DFT results

* Co5Al (space group C2/m): r2SCAN + spin-orbit coupling magnetic anisotropy energy density 0.33 MJ/m³, magnetocrystalline anisotropy energy 0.028 meV per magnetic atom, anisotropy field B_a 0.54 T, magnetic hardness parameter κ 0.42, upper bound on (BH)_max 422 kJ/m³
* Mn2Ru3Ga (space group Cmmm): r2SCAN + spin-orbit coupling magnetic anisotropy energy density 0.19 MJ/m³, magnetocrystalline anisotropy energy 0.048 meV per magnetic atom
* Zr3CoCu2 (space group Cmmm): r2SCAN + spin-orbit coupling magnetic anisotropy energy density 0.0071 MJ/m³, magnetocrystalline anisotropy energy 0.0045 meV per magnetic atom
* Zr2Fe2Ga (space group P4/mbm): r2SCAN + spin-orbit coupling magnetic anisotropy energy density -0.13 MJ/m³, magnetocrystalline anisotropy energy -0.034 meV per magnetic atom
* VNiIr2 (space group R-3m): r2SCAN + spin-orbit coupling magnetic anisotropy energy density -0.089 MJ/m³, magnetocrystalline anisotropy energy -0.029 meV per magnetic atom, spin-only saturation magnetization μ₀M_s 0.05 T
* MnCo2Al4 (space group R-3m): r2SCAN + spin-orbit coupling magnetic anisotropy energy density -0.18 MJ/m³, magnetocrystalline anisotropy energy -0.10 meV per magnetic atom
* SrCoO2Br (space group Cmcm): r2SCAN + spin-orbit coupling magnetic anisotropy energy density 0.016 MJ/m³, magnetocrystalline anisotropy energy 0.0096 meV per magnetic atom
* TlMnCrI6 (space group P312): r2SCAN + spin-orbit coupling magnetic anisotropy energy density -0.54 MJ/m³, magnetocrystalline anisotropy energy -0.58 meV per magnetic atom
* FeGa4Al (space group I4/mcm): r2SCAN + spin-orbit coupling magnetic anisotropy energy density 0.32 MJ/m³, magnetocrystalline anisotropy energy 0.19 meV per magnetic atom, anisotropy field B_a 3.8 T, magnetic hardness parameter κ 2.98, upper bound on (BH)_max 9 kJ/m³
* Ni6AuZn2 (space group C2/m): r2SCAN + spin-orbit coupling magnetic anisotropy energy density 0.57 MJ/m³, magnetocrystalline anisotropy energy 0.094 meV per magnetic atom, anisotropy field B_a 4.9 T, magnetic hardness parameter κ 2.91, upper bound on (BH)_max 17 kJ/m³
* CrFeCo2 (space group P4/mmm): r2SCAN + spin-orbit coupling magnetic anisotropy energy density 0.16 MJ/m³, magnetocrystalline anisotropy energy 0.012 meV per magnetic atom, anisotropy field B_a 0.86 T, magnetic hardness parameter κ 0.95, upper bound on (BH)_max 45 kJ/m³
* K2ReCl4F2 (space group I4/mmm): r2SCAN + spin-orbit coupling magnetic anisotropy energy density 1.92 MJ/m³, magnetocrystalline anisotropy energy 2.5 meV per magnetic atom
* LaBi3Mn4O12 (space group Pm): r2SCAN + spin-orbit coupling magnetic anisotropy energy density 0.51 MJ/m³, magnetocrystalline anisotropy energy 0.19 meV per magnetic atom, anisotropy field B_a 1.7 T, magnetic hardness parameter κ 1.05, upper bound on (BH)_max 116 kJ/m³
* W2Co3Si Laves phase: r2SCAN + spin-orbit coupling magnetic anisotropy energy density -3.00 MJ/m³, magnetocrystalline anisotropy energy -0.44 meV per magnetic atom
* V2MnGa (space group Immm): r2SCAN + spin-orbit coupling magnetic anisotropy energy density 0.22 MJ/m³, magnetocrystalline anisotropy energy 0.025 meV per magnetic atom
* MgCoPd6 (space group P4/mmm): r2SCAN + spin-orbit coupling magnetic anisotropy energy density 0.57 MJ/m³, magnetocrystalline anisotropy energy 0.42 meV per magnetic atom, anisotropy field B_a 4.4 T, magnetic hardness parameter κ 2.57, upper bound on (BH)_max 22 kJ/m³
* CrRhIr (space group I4mm): r2SCAN + spin-orbit coupling magnetic anisotropy energy density 2.16 MJ/m³, magnetocrystalline anisotropy energy 0.55 meV per magnetic atom
* Fe3Sn2Ge (space group P6/mmm): r2SCAN + spin-orbit coupling magnetic anisotropy energy density 0.074 MJ/m³, magnetocrystalline anisotropy energy 0.016 meV per magnetic atom
* Ti2MnPd9 (space group P4/mmm): r2SCAN + spin-orbit coupling magnetic anisotropy energy density -0.087 MJ/m³, magnetocrystalline anisotropy energy -0.097 meV per magnetic atom
* Fe2Zn (space group Cmcm): r2SCAN + spin-orbit coupling magnetic anisotropy energy density 0.42 MJ/m³, magnetocrystalline anisotropy energy 0.047 meV per magnetic atom, anisotropy field B_a 0.66 T, magnetic hardness parameter κ 0.46, upper bound on (BH)_max 482 kJ/m³
* Ta3FeN (space group Cmcm): r2SCAN + spin-orbit coupling magnetic anisotropy energy density 1.73 MJ/m³, magnetocrystalline anisotropy energy 0.74 meV per magnetic atom
* PaV3O6 (space group R3): r2SCAN + spin-orbit coupling magnetic anisotropy energy density -0.086 MJ/m³, magnetocrystalline anisotropy energy -0.021 meV per magnetic atom
* FeCoGaGe (space group F-43m): r2SCAN + spin-orbit coupling magnetic anisotropy energy density 1.37 MJ/m³, magnetocrystalline anisotropy energy 0.41 meV per magnetic atom
* Ni2Rh4Cu3 (space group C2/m): r2SCAN + spin-orbit coupling magnetic anisotropy energy density 0.13 MJ/m³, magnetocrystalline anisotropy energy 0.015 meV per magnetic atom
* FePd3Pt2 (space group P21/m): r2SCAN + spin-orbit coupling magnetic anisotropy energy density 1.41 MJ/m³, magnetocrystalline anisotropy energy 0.78 meV per magnetic atom, anisotropy field B_a 5.4 T, magnetic hardness parameter κ 2.02, upper bound on (BH)_max 87 kJ/m³
* CuNiPtS4 (space group Imma): r2SCAN + spin-orbit coupling magnetic anisotropy energy density 0.12 MJ/m³, magnetocrystalline anisotropy energy 0.087 meV per magnetic atom
* Hf2Co2Sn (space group Cmmm): r2SCAN + spin-orbit coupling magnetic anisotropy energy density 0.51 MJ/m³, magnetocrystalline anisotropy energy 0.14 meV per magnetic atom
* Hf4CoGa (space group I422): r2SCAN + spin-orbit coupling magnetic anisotropy energy density -0.35 MJ/m³, magnetocrystalline anisotropy energy -0.24 meV per magnetic atom
* FeCo3Ga2 (space group P4/mmm): r2SCAN + spin-orbit coupling magnetic anisotropy energy density -0.079 MJ/m³, magnetocrystalline anisotropy energy -0.0086 meV per magnetic atom
* Fe2Pd5Au2 (space group C2/m): r2SCAN + spin-orbit coupling magnetic anisotropy energy density 0.047 MJ/m³, magnetocrystalline anisotropy energy 0.020 meV per magnetic atom
* FeNiPd (space group I4mm): r2SCAN + spin-orbit coupling magnetic anisotropy energy density -0.93 MJ/m³, magnetocrystalline anisotropy energy -0.11 meV per magnetic atom
* TiAu4In (space group Pmmm): r2SCAN + spin-orbit coupling magnetic anisotropy energy density 0.055 MJ/m³, magnetocrystalline anisotropy energy 0.037 meV per magnetic atom